{"formula": "wurtzite gallium(III) nitride", "sg": "P63mc", "case": "gallium monovacancy neighboring interstitial fluorine (V_Ga–F_i), charge -1, spin 1/2, about C1 symmetry, nucleus: Ga with 4 N at 1.94 to 1.95 Å, 4.69 Å from the atom with the most spin", "xc": "r2SCAN on HSE06 geometries", "⁶⁹Ga quadrupolar coupling constant CQ [MHz]": 2.53, "Voronoi spin population of the atom [electrons]": 0.003}
{"formula": "Ta-O bond breaking by OH⁻(aq) in Ta2O5 modeled as a TaO(OH)2-OTaO(OH)2 cluster", "case": "3 further explicit waters, etchant at 1 mol/L, hydrolysis", "xc": "r2SCAN-D4/SMD//B3LYP-D4", "remark": "this method missed its lab check; the metal has fewer neighbors than in many solids, so may react far more easily than its film; the metal may hold too few waters; ωB97M-V's barriers on metals are below measured ones; forms with a further bridge, which can be much lower, were left out", "Δ‡G at 25 °C (greatest increase from the reactants or any preceding local minimum) [kJ/mol]": 70.6, "log10(k_Eyring/s⁻¹) per bond at 25 °C with 1 mol/L etchant": 0.4}
{"formula": "α-calcium fluoride", "case": "yttrium substitutional on calcium (YCa)", "xc": "DD-RSH-CAM", "remark": "a lower state may be missing; this method missed its lab check on levels", "emission FWHM at 300 K for hole capture in charge state 0 [eV]": 0.83}
{"formula": "amorphous InGaO_x (In/Ga = 1/1)", "case": "O atom (neighbours Ga at 1.86 Å (which has 5 O), Ga at 1.88 Å (6 O), In at 2.07 Å (4 O); 3.52 Å from the defect) at an O vacancy (charge 0; the missing O was bonded to 1 In and 3 Ga; nearest metals In at 1.5 Å, Ga at 1.6 Å, Ga at 2.7 Å, Ga at 2.7 Å and Ga at 3.1 Å), 1 eV broadening, energy scale calibrated to ZnO's measured peak", "xc": "r2SCAN with half a core hole", "remark": "not checked against measurements; a learned potential made the glass; includes a lasting rearrangement of the glass", "maximum cross-section σ_max of the 1st of 4 O K-edge absorption peaks [Mb]": 0.84, "maximum cross-section σ_max of O K-edge absorption peak 2 of 4 [Mb]": 0.93, "σ_abs at the 3rd of 4 O K-edge peaks [Mb]": 0.84, "O K-edge XAS peak cross-section (peak 4 of 4) [Mb]": 0.87}
{"formula": "hydroxylated m-ZrO2(-111) with 4.5 bridging OH/nm²", "case": "reaction O-H* + MoCl5 → O-MoCl4* + HCl at a full inhibitor layer of trimethoxy(propyl)silane (bound by Si(nPr)(OMe)3 + H* → SiC5H13O2* + CH4O; 2.3 per nm²), 1.33 nm² cell, gas at 10 Pa", "xc": "transition-state theory on optB88-vdW//r2SCAN+rVV10", "remark": "not checked against measurements; a higher saddle may lie on the way; a product has no bond to the surface, and might desorb; a surface atom is drawn up, over an unknown barrier; from a constrained structure, not a true saddle; other bonds change too; with estimated vibrations", "log10 of the net turnover frequency in s⁻¹ at 250 °C, neglecting competing reactions": -23.5, "log10 of the net turnover frequency in s⁻¹ at 400 °C, neglecting competing reactions": -18.4, "log10 of the net turnover frequency in s⁻¹ at 550 °C, neglecting competing reactions": -15.0}
{"formula": "amorphous-phase InGaZnO4", "case": "In atom (bonded to 6 O; 3.63 Å from the defect) at interstitial H (charge +1; as a hydroxyl; nearest metals Zn at 2.3 Å, In at 2.5 Å, In at 2.6 Å, Ga at 2.8 Å and Zn at 3.0 Å)", "xc": "HSE06 on r2SCAN geometries", "remark": "such values missed their lab check, which had only other elements; a learned potential made the glass", "C_Q (e²qQ/h) of ¹¹⁵In [MHz]": 123}
{"formula": "clean (100) surface of TiN", "case": "surface Ti atom (bonded to 5 N, and to O of the adsorbate; 0.5 Å above the adsorbate-free surface's top heavy atom) beside the adsorbed product of the step RuO4 → RuO3* + O*, coverage 0.86 per nm²", "xc": "r2SCAN on r2SCAN+rVV10 geometries", "remark": "may be in another magnetic state; the product may have lower forms", "ground-state q_Bader(Ti) [e]": 1.98, "spin magnetic moment localised on the titanium site in the ground state (GS) [μB]": 0.00}
{"formula": "interstitial H near the interface of HfO2 on In-terminated InP(001)", "case": "0.1 Å into the amorphous HfO2 from interface 2, the lower cation-terminated (001) face of InP against HfO2, bonded to 1 O at charge +1, bonded to 1 O at charge -1", "xc": "HSE06 hybrid DFT", "remark": "one site in one model; one charge is only metastable; the H stays a proton, with its electrons on the stack's own atoms; this method missed its lab check", "vertical transition level relative to the valence band maximum of InP, q = 0 → +1 [eV]": 1.27, "structural relaxation energy after vertical charging, q = 0 to q = +1 [eV]": 0.57, "1D configuration coordinate offset ΔQ, charge states +1/0 [amu^½ Å]": 6.0}
{"formula": "O-vacancy defect with NH added, near the a-HfO2/a-In2O3 heterointerface", "case": "1.3 Å into the amorphous In2O3 from interface 1", "xc": "HSE06 hybrid DFT", "remark": "one site in one model; its depth differs with its charge", "net magnetic moment (spin only) in charge state +2 [μB]": 0.00}
{"formula": "isolated neutral K–Cd diatomic system", "case": "lowest electronic state found, relative to the separate atoms", "xc": "scalar-relativistic LDA", "remark": "not checked against measurements", "V(r = 3.25 Å) [eV]": -0.189, "V(r = 3.5 Å) [eV]": -0.231}
{"formula": "Si(001)-2×1 with Cl termination", "case": "reaction AsH3(g) + Cl* → AsH2* + HCl(g) (exchange with a surface group; the two bonds swap partners) at a surface Si atom, 2.36 nm² cell", "xc": "rev-vdW-DF2//r2SCAN+rVV10", "remark": "not checked against measurements; includes a rearrangement after desorption", "gaseous product desorption energy [eV]": -0.17}
{"formula": "interstitial C at an asymmetric Σ33 GB in bcc Mo, 33.6° (-2 -13 5)/(-3 -3 2)", "case": "site ranked 16 of 76 from the most stable by a learned potential, 0.72 solute atoms per nm²", "xc": "r2SCAN + Landauer transport", "remark": "this method missed its lab check on pure metals' clean boundaries", "additional specific resistance due to the solute [fΩ m²]": 0.063, "ASR (area-specific resistance) [fΩ m²]": 0.902, "mean electron reflectivity seen from the (-2 -13 5) grain [%]": 52.6, "mean electron reflectivity seen from the (-3 -3 2) grain [%]": 51.9, "Landauer G/A [×10¹⁵ S/m²]": 0.5796}